Computed values

Task: estimate the MVS result for a neutral Va_Nb center (next to 4 Nb and 12 V) in Nb3 V8 Zr1 [P3m1] (36-atom cell).
Answer: DOS near E_F (about ±0.4 eV) 1.208 states/eV per atom

Q: What does r²SCAN+SOC give for Ge3 Hf3 Ta2 [P63/mcm]?
A: The DOS near E_F (about ±0.4 eV) is 0.485 states/eV per atom.

Q: What does DFT (PBEsol) give for an Y_Ag center in Ag1 Ti2 [I4/mmm] (1 in 9)?
A: The DOS near E_F (about ±0.4 eV) is 0.944 states/eV per atom.

Q: What does hybrid DFT (HSE06) give for Sn1 Ti1 Zr1 [P4/nmm]?
A: The DOS near E_F (about ±0.4 eV) is 0.685 states/eV per atom.

Q: What does DFT (PBEsol) give for a neutral Pt vacancy (site 1 of 5) in FePt12In3 [P4/mmm] (32-atom cell)?
A: The DOS near E_F (about ±0.4 eV) is 0.694 states/eV per atom, the spin polarisation in the vicinity of the Fermi level is 4.00 %, the net spin magnetisation per cell is 7.836 μB and the maximum local spin moment is 3.254 μB.

Q: What does DFT (LDA) give for a Ga_Cu center in fcc copper (1 in 27)?
A: The DOS near E_F (about ±0.4 eV) is 0.280 states/eV per atom.

Task: estimate the r²SCAN+SOC result for a Mg_Pt center in orthorhombic platinum silicide [Pnma] (1 in 16).
Answer: DOS near E_F (about ±0.4 eV) 0.253 states/eV per atom

Task: estimate the r²SCAN+SOC result for a neutral Nb_Mg center in Mg1 Nb1 Pt2 [P4/mmm] (32-atom cell).
Answer: DOS near E_F (about ±0.4 eV) 0.522 states/eV per atom

Task: estimate the HSEsol result for a neutral Al vacancy (site 1 of 3) in Sr2Pt3PdAl4 [P-4m2] (30-atom cell).
Answer: DOS near E_F (about ±0.4 eV) 0.374 states/eV per atom

Q: What does r²SCAN-L give for ZrNb2Si2C5 [P3m1]?
A: The DOS near E_F (about ±0.4 eV) is 0.291 states/eV per atom.

Task: estimate the hybrid DFT (HSE06) result for Ca1 Sb1 Sn2 [P4/mmm].
Answer: DOS near E_F (about ±0.4 eV) 0.444 states/eV per atom

Task: estimate the DFT (r2SCAN) result for Se substituting for Te in Zr5Te4 [I4/m] (1 in 12).
Answer: DOS near E_F (about ±0.4 eV) 0.632 states/eV per atom

Task: estimate the OFR2 result for C substituting for B (site 3 of 4) in FeCo2NiB4 [Pm] (1 in 16).
Answer: DOS near E_F (about ±0.4 eV) 0.400 states/eV per atom

Q: What does HISS give for a Cd_Zn center (site 2 of 3) in Ba1 Zn5 [Cmcm] (1 in 20)?
A: The DOS near E_F (about ±0.4 eV) is 0.336 states/eV per atom.

Task: estimate the DFT (PBEsol) result for Pt substituting for Ni (next to 2 Cr, 2 Fe and 8 Ni) in CrFeNi6 [P4/mmm] (1 in 24).
Answer: DOS near E_F (about ±0.4 eV) 1.135 states/eV per atom, spin polarisation in the vicinity of the Fermi level 5.06 %, net spin magnetisation per cell 26.61 μB and maximum local spin moment 2.964 μB

Q: What does v2-sregTM give for Ca1 Co1 O6 Te1 [P312]?
A: The DOS near E_F (about ±0.4 eV) is 0.397 states/eV per atom, the spin polarisation in the vicinity of the Fermi level is -82.27 % and the maximum local spin moment is 0.643 μB.

Q: What does DFT (LDA) give for Bi substituting for Ir (site 2 of 2) in TaIr [Pmma] (1 in 12)?
A: The DOS near E_F (about ±0.4 eV) is 0.728 states/eV per atom.

Q: What does LAK give for Al4 Cu1 Ni1 [P-3m1]?
A: The DOS near E_F (about ±0.4 eV) is 0.351 states/eV per atom.

Task: estimate the hybrid DFT (HSE06) result for a neutral Ru_Pt center in Ir1 La8 Pt2 Ru1 [P2/m] (24-atom cell).
Answer: DOS near E_F (about ±0.4 eV) 0.731 states/eV per atom

Q: What does hybrid DFT (HSE06) give for Ag1 Bi2 Pt1 [P-3m1]?
A: The DOS near E_F (about ±0.4 eV) is 0.311 states/eV per atom.

Task: estimate the MVS result for a Si_Cu center in tetragonal SrCuO2 (12.5% Si).
Answer: DOS near E_F (about ±0.4 eV) 0.319 states/eV per atom

Task: estimate the rVV10 result for a Bi_Ti center (site 2 of 2) in Se8 Sn1 Ta1 Ti2 [P3m1] (25% Bi).
Answer: DOS near E_F (about ±0.4 eV) 0.460 states/eV per atom

Task: estimate the HISS result for a Zn_Ta center in ditantalum silicide [I4/mcm] (1 in 16).
Answer: DOS near E_F (about ±0.4 eV) 0.383 states/eV per atom

Q: What does rVV10 give for a neutral Vac_Se center (site 8 of 8) in Pt1 Se8 Sn1 Zr2 [P3m1] (36-atom cell)?
A: The DOS near E_F (about ±0.4 eV) is 0.280 states/eV per atom.

Task: estimate the DFT (LDA) result for a Cr_Nb center in hexagonal niobium disilicide (16.7% Cr).
Answer: DOS near E_F (about ±0.4 eV) 0.365 states/eV per atom

Q: What does DFT (r2SCAN) give for Ge5 Pb1 Se6 [P-62m]?
A: The DOS near E_F (about ±0.4 eV) is 0.141 states/eV per atom.

Q: What does hybrid DFT (HSE06) give for Co1 La6 Pt5 Sc3 [Cmmm] (close pair)?
A: The DOS near E_F (about ±0.4 eV) is 0.788 states/eV per atom.

Task: estimate the DFT (PBEsol) result for a neutral C vacancy (site 1 of 4) in Ge3SiC4 [Pm] (32-atom cell).
Answer: DOS near E_F (about ±0.4 eV) 0.267 states/eV per atom

Task: estimate the DFT (PBEsol) result for Ti6N5 [C2/m].
Answer: DOS near E_F (about ±0.4 eV) 0.404 states/eV per atom, Voigt–Reuss–Hill shear modulus 163.2 GPa, VRH Young's modulus 401.9 GPa, isotropic Poisson ratio (VRH) 0.232, longitudinal sound velocity v_l (polycrystalline) 9.361 km/s and v_t (polycrystal) 5.533 km/s

Task: estimate the r²SCAN+SOC result for Ti3NTe [Cmcm].
Answer: DOS near E_F (about ±0.4 eV) 0.680 states/eV per atom

Task: estimate the OFR2 result for a Cr_Mn center in B2 Co1 Mn1 [Pmc21] (25% Cr).
Answer: DOS near E_F (about ±0.4 eV) 0.700 states/eV per atom, spin polarisation in the vicinity of the Fermi level -16.49 %, net spin magnetisation per cell 7.475 μB and maximum local spin moment 1.844 μB

Q: What does DFT (r2SCAN) give for Sb1 Sn3 Y2 [I41/amd]?
A: The DOS near E_F (about ±0.4 eV) is 0.348 states/eV per atom.